Computed values

When the neutral copper vacancy in barium cuprate (space group P4/mmm) (32-atom cell) is calculated with LDA, the density of states within about 0.4 eV of the Fermi level is 0.674 states/eV per atom.